Simulation summary

Within MACE-MPA-0+D3(BJ) (machine-learned potential), Mg1 S4 Zn3 (space group P3m1, No. 156) ((0001) plane strained biaxially by +3%) is found to have an E(ε) − E(0) of 14.59 meV atom⁻¹ and a mean in-plane stress σ_∥ (positive = tensile) of 3.697 GPa.
As1 In3 P1 Sb1 (space group P3m1, No. 156) (+3% shear, axes [1-100] and [0001]) was studied in PBEsol, where its E(ε) − E(0) equals 1.761 meV atom⁻¹ and its stress in shear equals 0.646 GPa.
Pb5 S1 Se2 Te2 (space group R3m, No. 160) ((0001) plane strained biaxially by +2.4%) was studied in PET-OMat-S (machine-learned potential), where its E(ε) − E(0) equals 6.383 meV atom⁻¹ and its mean in-plane stress σ_∥ (positive = tensile) equals 1.320 GPa.
Co6 Ga2 Ge1 Mn3 (space group P-3m1, No. 164) (uniaxial strain ∥ [11-20]: -3%) was studied in MACE-MPA-0 (machine-learned potential), where its E(ε) − E(0) equals 7.592 meV atom⁻¹ and its uniaxial tensile stress (negative in compression) equals -6.480 GPa.
rock-salt TiN (space group Fm-3m, No. 225) (uniaxial strain ∥ [110]: +0.75%) was studied in MEAM (force field), where its E(ε) − E(0) equals 0.693 meV atom⁻¹ and its uniaxial tensile stress (negative in compression) equals 3.086 GPa.
Within PET-OMat-S (machine-learned potential), Ge1 Si3 Sn4 (space group R3m, No. 160) ((0001) plane strained biaxially by -0.5%) is found to have an E(ε) − E(0) of 0.296 meV atom⁻¹ and a mean in-plane stress σ_∥ (positive = tensile) of -0.331 GPa.
Within SevenNet-l3i5 (machine-learned potential), GeSc2Se2Te2 (space group I-4m2) (-1.6% biaxial strain in the (001) plane) is found to have an E(ε) − E(0) of 5.652 meV atom⁻¹ and a mean in-plane stress σ_∥ (positive = tensile) of -2.233 GPa.
Within PBE+D3, Al3 As2 Sb1 (space group P3m1, No. 156) ((11-20) plane strained biaxially by -4.5%) is found to have an E(ε) − E(0) of 42.84 meV atom⁻¹ and a mean in-plane stress σ_∥ (positive = tensile) of -6.098 GPa.
Al1 As1 Ga1 N1 (space group P3m1, No. 156) (-3% (0001) biaxial strain, out-of-plane dimension fixed) was studied in PET-MAD-S 1.6 (machine-learned potential), where its E(ε) − E(0) equals 20.93 meV atom⁻¹ and its mean in-plane stress σ_∥ (positive = tensile) equals -7.169 GPa.
Within PBEsol, Al1 In1 O3 (space group R32, No. 155) ((10-10) plane strained biaxially by -2%) is found to have an E(ε) − E(0) of 9.403 meV atom⁻¹ and a mean in-plane stress σ_∥ (positive = tensile) of -6.843 GPa.
Within PBE, O4 Si1 Ti1 (space group Cmmm, No. 65) (uniaxial strain ∥ [100]: +1.6%) is found to have an E(ε) − E(0) of 2.704 meV atom⁻¹ and a uniaxial tensile stress (negative in compression) of 6.091 GPa.
Se2 Te3 Zn5 (space group I-4m2, No. 119) (uniaxial strain ∥ [001]: +1.5%) was studied in LDA, where its E(ε) − E(0) equals 0.747 meV atom⁻¹ and its uniaxial tensile stress (negative in compression) equals 0.634 GPa.
C2 Ge1 Si1 (space group P3m1, No. 156) ((0001) plane strained biaxially by -1%) was studied in r2SCAN, where its E(ε) − E(0) equals 4.115 meV atom⁻¹ and its mean in-plane stress σ_∥ (positive = tensile) equals -5.918 GPa.
Within MACE-MPA-0+D3(BJ) (machine-learned potential), β-Ge3N4 (space group P63/m) (+1.2% uniaxial strain along [1-100]) is found to have an E(ε) − E(0) of 0.799 meV atom⁻¹ and a uniaxial tensile stress (negative in compression) of 1.900 GPa.
In9 La2 Mg1 (space group P-3m1, No. 164) ((0001) plane strained biaxially by +3%) was studied in r2SCAN (remark: doubtful), where its E(ε) − E(0) equals 15.01 meV atom⁻¹.
Within PET-MAD-S 1.6+D3(BJ) (machine-learned potential), vacancy-ordered double perovskite Cs2TeCl6 (+2% (001) biaxial strain, out-of-plane dimension fixed) is found to have an E(ε) − E(0) of 2.070 meV atom⁻¹ and a mean in-plane stress σ_∥ (positive = tensile) of 0.507 GPa.